Sr(H₂SO₄)(HSO₄)₂ (P1̄) by r2SCAN+rVV10 -> exfoliation energy 23.3 meV/Å², per-atom exfoliation energy 28 meV/atom, interlayer binding energy without relaxation of the isolated layer 38.1 meV/Å², ionization potential of the 2D sheet 8.99 eV, 1L electron affinity 2.06 eV
Cd2IBr3 (C2/m) by r2SCAN+rVV10 -> exfoliation energy 11.3 meV/Å², per-atom exfoliation energy 54 meV/atom, E_exf (lower-energy stacking) 11.6 meV/Å²
Ba₄N₂F (R3̄m) by r2SCAN+rVV10 -> exfoliation energy 43.9 meV/Å², per-atom exfoliation energy 85 meV/atom, monolayer DOS at EF 0.37 per eV per atom, monolayer WF 3.12 eV, overall nucleus-to-nucleus thickness of the 2D sheet 9.48 Å
SnS₂ (R3̄m) by r2SCAN+rVV10 -> exfoliation energy 15.9 meV/Å², per-atom exfoliation energy 61 meV/atom, ionization potential of the 2D sheet 7.11 eV
InSnSe₃ (P3̄1m) by r2SCAN+rVV10 -> exfoliation energy 15.4 meV/Å², per-atom exfoliation energy 61 meV/atom, E_exf (lower-energy stacking) 18.7 meV/Å²
BaSr₂Au (Cmcm) by r2SCAN+rVV10 -> exfoliation energy 46.9 meV/Å², per-atom exfoliation energy 273 meV/atom, monolayer DOS at EF 1.13 per eV per atom, monolayer WF 2.70 eV, overall nucleus-to-nucleus thickness of the 2D sheet 4.84 Å
SrCaNiGa (R3m) by r2SCAN+rVV10 -> exfoliation energy 45.2 meV/Å², per-atom exfoliation energy 170 meV/atom, monolayer DOS at EF 0.94 per eV per atom, ΔV_vac across the monolayer 0.25 eV, net magnetic moment of the monolayer 0.36 μB per formula unit
C3H5LiO2 (P21/c) by r2SCAN+rVV10 -> exfoliation energy 9.9 meV/Å², per-atom exfoliation energy 9 meV/atom, ionization potential of the 2D sheet 6.42 eV, 1L electron affinity 0.73 eV, overall nucleus-to-nucleus thickness of the 2D sheet 8.45 Å
Tl₂IrI₂Br₄ (C2/m) by r2SCAN+rVV10 -> exfoliation energy 19.3 meV/Å², per-atom exfoliation energy 93 meV/atom, monolayer DOS at EF 0.60 per eV per atom, monolayer WF 5.85 eV, overall nucleus-to-nucleus thickness of the 2D sheet 4.25 Å
C₂₂H₁₈CoN₂O₁₀ (P1̄) by r2SCAN+rVV10 -> exfoliation energy 20.8 meV/Å², per-atom exfoliation energy 60 meV/atom, interlayer binding energy without relaxation of the isolated layer 31.6 meV/Å², ionization potential of the 2D sheet 4.74 eV, 1L electron affinity 3.64 eV
TiF (R-3m) by r2SCAN+U+rVV10 -> exfoliation energy 17.4 meV/Å², per-atom exfoliation energy 33 meV/atom, monolayer WF 4.50 eV, overall nucleus-to-nucleus thickness of the 2D sheet 4.73 Å, centre-to-centre layer separation in the crystal 6.98 Å
BaSb₂F₁₂ (P1̄) by r2SCAN+rVV10 -> exfoliation energy 17.6 meV/Å², per-atom exfoliation energy 28 meV/atom, ionization potential of the 2D sheet 11.24 eV
ordered Ba₀.₅Sr₀.₅RhSi (P4mm) by r2SCAN+rVV10 -> exfoliation energy 46.2 meV/Å², per-atom exfoliation energy 128 meV/atom, monolayer DOS at EF 0.81 per eV per atom, ΔV_vac across the monolayer 0.21 eV, overall nucleus-to-nucleus thickness of the 2D sheet 5.50 Å
C₆H₁₀N₈O₁₂Sr (C2/c) by r2SCAN+rVV10 -> exfoliation energy 46.9 meV/Å², per-atom exfoliation energy 65 meV/atom, interlayer binding energy without relaxation of the isolated layer 61.6 meV/Å², ionization potential of the 2D sheet 8.21 eV
MoSe₂ (P6̄m2) by r2SCAN+rVV10 -> exfoliation energy 14.4 meV/Å², per-atom exfoliation energy 45 meV/atom, E_exf (lower-energy stacking) 22.7 meV/Å², ionization potential of the 2D sheet 5.58 eV, 1L electron affinity 4.01 eV
V₃ICl₇ (P3m1) by r2SCAN+U+rVV10 -> exfoliation energy 11.0 meV/Å², per-atom exfoliation energy 45 meV/atom, E_exf (lower-energy stacking) 11.7 meV/Å², ΔV_vac across the monolayer 0.32 eV, overall nucleus-to-nucleus thickness of the 2D sheet 3.30 Å
FeVTe₄ (Pmn2₁) by r2SCAN+rVV10 -> exfoliation energy 23.3 meV/Å², per-atom exfoliation energy 89 meV/atom, monolayer DOS at EF 0.29 per eV per atom, monolayer WF 4.79 eV, net magnetic moment of the monolayer 0.62 μB per formula unit
NiHfCl₆ (P3̄1c) by r2SCAN+U+rVV10 -> exfoliation energy 12.2 meV/Å², per-atom exfoliation energy 50 meV/atom, ionization potential of the 2D sheet 8.09 eV
Cd(NH₃)₂B₆O₁₀N₂H₆ (Fdd2) by r2SCAN+rVV10 -> exfoliation energy 68.5 meV/Å², per-atom exfoliation energy 88 meV/atom, interlayer binding energy without relaxation of the isolated layer 85.2 meV/Å², ionization potential of the 2D sheet 3.91 eV, 1L electron affinity 0.48 eV
MoS₂ (P6̄m2) by r2SCAN+rVV10 -> exfoliation energy 14.3 meV/Å², per-atom exfoliation energy 41 meV/atom, E_exf (lower-energy stacking) 22.6 meV/Å², ionization potential of the 2D sheet 6.17 eV
Tl₂SeO₃ (C2/m) by r2SCAN+rVV10 -> exfoliation energy 18.1 meV/Å², per-atom exfoliation energy 64 meV/atom, interlayer binding energy without relaxation of the isolated layer 23.6 meV/Å²
CsCrH2F6 (C2/c) by r2SCAN+U+rVV10 -> exfoliation energy 11.1 meV/Å², per-atom exfoliation energy 32 meV/atom, E_exf (lower-energy stacking) 12.2 meV/Å², ionization potential of the 2D sheet 7.63 eV
ZrVS4 (C2/m) by r2SCAN+rVV10 -> exfoliation energy 20.7 meV/Å², per-atom exfoliation energy 73 meV/atom, E_exf (lower-energy stacking) 21.2 meV/Å², monolayer DOS at EF 0.25 per eV per atom, monolayer band overlap 0.31 eV
PaHSe2 (R3m) by r2SCAN+rVV10 -> exfoliation energy 18.8 meV/Å², per-atom exfoliation energy 61 meV/atom, ionization potential of the 2D sheet 6.85 eV